First-principles data

Task: estimate the scalar-relativistic r²SCAN result for a single gas-phase pair of neutral Mg and Pd atoms (head-on impact, CM-frame energies, lowest electronic state obtained) (remark: not checked against measurements).
Answer: minimum interatomic separation R_min in a collision at 1 eV 1.750 angstrom, minimum interatomic separation R_min in a collision at 3 eV 1.646 angstrom, minimum interatomic separation R_min in a collision at 10 eV 1.456 angstrom, minimum interatomic separation R_min in a collision at 30 eV 1.239 angstrom, minimum interatomic separation R_min in a collision at 100 eV 0.984 angstrom and minimum interatomic separation R_min in a collision at 300 eV 0.740 angstrom